With r2SCAN meta-GGA, we obtain for the (320) surface of CdBeS2 in Pna21 a surface energy of 0.48 J/m².
Calculations on the (0 0 1) surface of Pd$_3$Au$_3$Zn$_2$Al$_4$ in P1, No. 1 with r2SCAN meta-GGA yield a surface energy of 1.06 J/m².
Calculations on the (0001) surface of YAgS$_2$ in R$\bar{3}$m, No. 166 with r2SCAN meta-GGA yield a surface energy of 0.29 J/m².
With r2SCAN meta-GGA, we obtain for the (1 1 0) surface of barium oxide in I4$_1$md, No. 109 a surface energy of 0.57 J/m².